Simulation summary

Compound	Case	Theory	Remark	a lattice parameter [angstrom]	c-axis length [angstrom]
(Zn, Zr) co-doped layered hexagonal GaN with 16.7% Zn and 16.7% Zr on the cation sites, layers held flat	clamped to the wurtzite phase's (0001) plane at 0% biaxial strain, one quasi-random Ga32Zn8Zr8N48 cell	r²SCAN+rVV10	not checked against measurements	3.267	5.008
Cd-doped wurtzite ZnS with Cd on 8.33% of cation sites	stress-free, one quasi-random Zn44Cd4S48 cell	DFT-LDA	not checked against measurements	3.766	6.184